We ran r²SCAN+U on NiFe4Ti3O12 (P1) and found that its atomic volume is 10.4 Å³ per atom.